adsorbate-free m-HfO2(-111), reaction Hf* + iPrOH(g) → Hf(OiPr)* + H* (on O) at a top Hf atom (originally bonded to 6 O), simulation cell with a 1.31 nm² cross-section parallel to the surface / rev-vdW-DF2//r²SCAN+rVV10 (remark: not checked against measurements) / reaction energy of the ligand's uptake -1.69 eV